Simulation summary

DD-RSH-CAM run on GaAl3P4 (space group P-43m), Li on Al's site, an ordered alloy finished: nearest-neighbour distance dNN of Li (neighbour: P), charge -2 = 2.38 Å, distance of the Li atom from the lattice site, charge -2 = 0.00 Å